DFT results

formula & space group & system & method & remark & result \\
\hline
ordered In$_{0.5}$Sc$_{0.5}$N & P3m1 & - & HSE06 & - & mass per unit volume 5.580 g/cc; average nearest-neighbor distance ⟨d$_{NN}$⟩ 2.150 Å; a 3.724 Å; c-axis lattice parameter 18.61 Å \\
Pb$_2$Cd$_4$Se$_3$Te$_3$ & Cm & at 3 GPa & PBEsol & - & harmonic average of the effective mass of holes over crystal directions 0.612 m0 \\
Co$_3$AgCu$_4$ & Cm & - & PBEsol & - & electronic density of states near the Fermi level (within about 0.2 eV) 0.873 states/eV per atom; spin polarisation of the electronic states near the Fermi level -58.06 %; largest atomic spin magnetic moment 1.654 μB \\
B$_2$Al$_5$As$_4$Bi$_3$ & R3m & - & PET-OMat-S (machine-learned potential) & without LO-TO splitting & maximum zone-center phonon frequency (no LO-TO splitting) 482 cm-1 \\
Ti$_3$MoCo$_2$Si$_2$Ge & Amm2 & - & HSE06 & doubtful: it includes the strain energy of another functional's geometry & energy per atom referenced to the Pm atomic arrangement 48.43 meV per atom \\
Mo$_3$Se$_2$S$_2$Te$_2$ & Cm & - & r2SCAN+rVV10 & - & V/N 21.3 A^3/atom \\
Al$_6$PAs$_5$ & R3 & - & PBEsol & - & optical absorption threshold at 10 per micron 2.775 eV; R(589 nm) 33.08 %; index of refraction at 589 nm 3.707; extinction coefficient at 589 nm 0.031; index of refraction at 193 nm 1.167; extinction coefficient at 193 nm 2.585 \\
SrSe & Pm$\bar{3}$m & on the lattice of BaSe & PBEsol & - & m$_e$* 0.40 m0 \\